With r2SCAN meta-GGA, we obtain for Mg2Si5O12 (I222, No. 23) a formation energy of -3.0 eV per atom.

With r2SCAN+rVV10, we obtain for MoB2S4 (R-3m, No. 166) a formation energy of -0.7 eV per atom.

With r2SCAN meta-GGA, we obtain for GaGeSiP (R3m) a formation energy of -0.2 eV per atom.

With r2SCAN meta-GGA, we obtain for ZrCaO2 (P63/mmc, No. 194) a formation energy of -3.0 eV per atom.

Calculations on Ga2Si2O7 (C2/m, No. 12) with r2SCAN meta-GGA yield a formation energy of -2.5 eV per atom.

With r2SCAN meta-GGA, we obtain for AcBr3 (R-3c, No. 167) a formation energy of -2.3 eV per atom.

Calculations on Sc3SeS3 (Cm, No. 8) with r2SCAN meta-GGA yield a formation energy of -2.2 eV per atom.

Calculations on Sn4AlCsGe (I-4m2, No. 119) with r2SCAN meta-GGA yield a formation energy of -0.1 eV per atom.

Calculations on DyNiSn (Pnma) with r2SCAN meta-GGA yield a formation energy of -0.7 eV per atom.

With r2SCAN meta-GGA, we obtain for GaMnO3 (Pmma, No. 51) a formation energy of -2.1 eV per atom.

With r2SCAN meta-GGA, we obtain for Co2KAs2 (I4/mmm, No. 139) a formation energy of -0.4 eV per atom.

Calculations on 3R-RhAgO2 with r2SCAN meta-GGA yield a formation energy of -0.7 eV per atom.